A neutral tellurium vacancy (site 2 of 3) in Ag3SiTe4 (Pmn2_1) (32 atoms per supercell, pure elements as reference) was studied in HSE (remark: doubtful: it includes the strain energy of another functional's geometry), where its formation energy equals 0.74 eV. K2LiInAs2 (Cmce) was studied in HSE, where its calculated smallest direct gap equals 1.362 eV. Within vdW-DF, a neutral fluorine vacancy (next to 1 Li) in Li2CaHfF8 (I-4) (24 atoms per supercell, pure elements as reference) (remark: doubtful: it includes the strain energy of another functional's geometry) is found to have a formation energy of 7.01 eV. Within rMS-RPBEl, molybdenum substituting for antimony in KB2SbO6 (R-3) (1 of 4 replaced) is found to have a net spin moment of the cell of 0.999 μB and a largest spin moment on one atom of 0.827 μB. Within r²SCAN, cobalt substituting for ruthenium in V3Mo2Ru (P4/mmm) (1 of 4 replaced) is found to have a density of states within about 0.4 eV of the Fermi level of 0.679 states/eV per atom, a spin polarisation near the Fermi level of 9.47 %, a net spin moment of the cell of 2.456 μB and a largest spin moment on one atom of 1.705 μB. The (100) surface of LaTiGe (P4/nmm) (6.2 Å film) was studied in GGA-PBEsol, where its surface energy equals 1.42 J/m2. A neutral oxygen vacancy (site 6 of 6) in CdSnO2 (Pm) (24 atoms per supercell, pure elements as reference) was studied in r²SCAN+rVV10, where its formation energy equals 3.21 eV. Within HSE, S substituting for F (2-fold site) in PdAgF4 (C2/c) (1 in 16) is found to have a density of states within about 0.4 eV of the Fermi level of 0.220 states/eV per atom. The (100) face of LaIr2B2C (I4/mmm) (9.6 Å thick film) was studied in vdW-DF-cx, where its density of states within about 0.2 eV of the Fermi level equals 0.409 states/eV per atom. Cu3In (P6_3/mmc) was studied in TPSS, where its density of states within about 0.4 eV of the Fermi level equals 0.308 states/eV per atom. ordered MnCoSi0.5Ge0.5 (Pmn2_1) was studied in GAM, where its spin polarisation near the Fermi level equals -31.82 % and its largest spin moment on one atom equals 3.387 μB. Within vdW-DF-C09, Y4Ir2Pd (C2/m) is found to have a density of states within about 0.4 eV of the Fermi level of 0.540 states/eV per atom.